DFT results

Task: estimate the r2SCAN with HSE06's shift result for amorphous arsenic-tellurium-selenium (31 at.% As, 10 at.% Te and 59 at.% Se) (remark: a learned potential made the glass).
Answer: refractive index at 1550 nm 2.986